First-principles data

At the r²SCAN+rVV10 level, one H2S molecule on freestanding 1H-MoS2 monolayer with a one-ring vacancy cluster of three Mo and three S atomic columns (chemisorbed, molecule dissociated) (remark: one such state, which may not be the lowest) shows a centre-of-mass distance to the sheet's mid-plane of 0.21 Å, a COM-to-defect-center distance projected onto the sheet plane of 1.54 Å, a Bader charge of the molecule's atoms together of -0.59 e, a nearest H–S distance (H in the molecule, S in the sheet) of 1.35 Å, a nearest S–Mo distance (S in the molecule, Mo in the sheet) of 2.14 Å and a longest S-H distance between the molecule's formerly bonded atoms of 2.551 Å.